Calculated properties

PET-MAD-S 1.6 (machine-learned potential) predicts that CaRh2GaSi (space group I4mm) (at 5 GPa) has a lowest optical phonon at the zone centre (negative if imaginary) of 160.3 cm⁻¹.

PET-OMAD-S (machine-learned potential) gives RhTa₂Zr₂ (space group I4/mmm, #139) a lowest optical phonon at the zone centre (negative if imaginary) of 82.74 cm⁻¹.

HSE06 gives ZrCu5P (space group P4/mmm) a density of states within about 0.2 eV of the Fermi level of 0.550 states/eV per atom, a shear modulus (Hill average) of 22.45 GPa, a Young's modulus (Hill average) of 63.18 GPa, an elastic constant C11 of 158.0 GPa, an elastic constant C12 of 91.24 GPa and an elastic constant C13 of 93.19 GPa.

r2SCAN+SOC gives C₅Si₂Ta₂Zr (space group P3m1, #156) a density of states within about 0.2 eV of the Fermi level of 0.306 states/eV per atom.